| Crystal | Space group | Functional | Resistivity at 300 K of a square wire 8 nm wide in r2SCAN [μΩ cm] |
|---|---|---|---|
| hexagonal BaC₆ | #194 | r²SCAN | 15.4 |
| tetragonal vanadium diboride | #141 | r²SCAN | 20.7 |